First-principles data

B2 Ca1 O6 Sr2 (R3̄m) by r²SCAN → EFG V_zz (Sr) 7.39 ×10²¹ V/m², strontium electric field gradient (EFG) asymmetry parameter 0.00, magnitude of the Sr quadrupole coupling constant 54.5 MHz, highest-frequency Sr NQR line 9.08 MHz, EFG V_zz (Ca) -3.69 ×10²¹ V/m², calcium electric field gradient (EFG) asymmetry parameter 0.00
Bi2 Mn1 O6 Y1 (P1) by r2SCAN+U → EFG V_zz (Y) -6.83 ×10²¹ V/m², yttrium electric field gradient (EFG) asymmetry parameter 0.70, EFG V_zz (Mn) 0.78 ×10²¹ V/m², manganese electric field gradient (EFG) asymmetry parameter 0.89, magnitude of the Mn quadrupole coupling constant 6.21 MHz, highest-frequency Mn NQR line 1.67 MHz
AlSbSe3 (Cmc21) by r2SCAN+rVV10 → EFG V_zz (Al) -2.23 ×10²¹ V/m², aluminum electric field gradient (EFG) asymmetry parameter 0.08, magnitude of the Al quadrupole coupling constant 7.91 MHz, highest-frequency Al NQR line 2.37 MHz, EFG V_zz (Sb) -3.16 ×10²¹ V/m², antimony electric field gradient (EFG) asymmetry parameter 0.79
Co5PdPt6 (Cmmm) by r²SCAN → EFG V_zz (Pd) -2.75 ×10²¹ V/m², palladium electric field gradient (EFG) asymmetry parameter 0.17, magnitude of the Pd quadrupole coupling constant 43.9 MHz, highest-frequency Pd NQR line 13.1 MHz
Ga1 Ni2 O7 Sr2 Y1 (Ima2) by r2SCAN+U → EFG V_zz (Sr) -3.86 ×10²¹ V/m², strontium electric field gradient (EFG) asymmetry parameter 0.75, magnitude of the Sr quadrupole coupling constant 28.5 MHz, highest-frequency Sr NQR line 4.52 MHz, EFG V_zz (Y) -3.16 ×10²¹ V/m², yttrium electric field gradient (EFG) asymmetry parameter 0.06
CdZnTeSe (R3m) by r2SCAN+rVV10 → EFG V_zz (Cd) -1.90 ×10²¹ V/m², cadmium electric field gradient (EFG) asymmetry parameter 0.00, EFG V_zz (Zn) -0.44 ×10²¹ V/m², zinc electric field gradient (EFG) asymmetry parameter 0.00, magnitude of the Zn quadrupole coupling constant 1.31 MHz, highest-frequency Zn NQR line 0.392 MHz
Y2ScAlN (P4/mmm) by r²SCAN → EFG V_zz (Y) -13.7 ×10²¹ V/m², yttrium electric field gradient (EFG) asymmetry parameter 0.02, EFG V_zz (Sc) -9.33 ×10²¹ V/m², scandium electric field gradient (EFG) asymmetry parameter 0.00, magnitude of the Sc quadrupole coupling constant 49.6 MHz, highest-frequency Sc NQR line 10.6 MHz
Br1 La4 P2 Se1 (P2/m) by r2SCAN+rVV10 → EFG V_zz (Se) 1.88 ×10²¹ V/m², selenium electric field gradient (EFG) asymmetry parameter 0.73, EFG V_zz (Br) -0.77 ×10²¹ V/m², bromine electric field gradient (EFG) asymmetry parameter 0.86, magnitude of the Br quadrupole coupling constant 5.76 MHz, highest-frequency Br NQR line 3.21 MHz
Ga4 Ni2 Ru1 Y1 (R3̄m) by r²SCAN → EFG V_zz (Y) 2.39 ×10²¹ V/m², yttrium electric field gradient (EFG) asymmetry parameter 0.00, EFG V_zz (Ni) -0.41 ×10²¹ V/m², nickel electric field gradient (EFG) asymmetry parameter 0.00, magnitude of the Ni quadrupole coupling constant 1.62 MHz, highest-frequency Ni NQR line 0.810 MHz
ordered TaSe₀.₅S₁.₅ (P6̄m2) by r2SCAN+rVV10 → EFG V_zz (Se) -4.18 ×10²¹ V/m², selenium electric field gradient (EFG) asymmetry parameter 0.00
Am2 Cl1 O2 (P3̄m1) by r²SCAN → EFG V_zz (O) 0.10 ×10²¹ V/m², oxygen electric field gradient (EFG) asymmetry parameter 0.00, magnitude of the O quadrupole coupling constant 0.059 MHz, highest-frequency O NQR line 0.018 MHz, EFG V_zz (Cl) 2.01 ×10²¹ V/m², chlorine electric field gradient (EFG) asymmetry parameter 0.00
Au4 Ca2 Ga3 In1 (P4̄m2) by r²SCAN → EFG V_zz (Ca) 0.88 ×10²¹ V/m², calcium electric field gradient (EFG) asymmetry parameter 0.10, magnitude of the Ca quadrupole coupling constant 0.866 MHz, highest-frequency Ca NQR line 0.185 MHz, EFG V_zz (In) -6.16 ×10²¹ V/m², indium electric field gradient (EFG) asymmetry parameter 0.00